Simulation summary

- tetragonal Be₄SeTe₃ (space group P4̄m2): TASK me* 0.36 m_0
- monoclinic CoSn₂I₆ (space group C2/m): r2SCAN+rVV10 me* 4.13 m_0
- triclinic Ru₃As₇P₅ (space group P1): mBEEF me* 0.42 m_0
- monoclinic SrGeNb₂O₈ (space group C2/m): r²SCAN (remark: doubtful) me* 1.90 m_0
- triclinic PdPtSn₂S₈ (space group P1̄): DFT-LDA (remark: doubtful: the gap is so narrow that the bands may be inverted) me* 0.57 m_0
- triclinic Sn₂Ta₃SbO₁₂ (space group P1): r²SCAN me* 0.89 m_0
- tetragonal CsRbN₃I (space group P42₁2): rMS-RPBEl me* 0.77 m_0
- cubic KBaSb (space group F4̄3m): TASK me* 1.32 m_0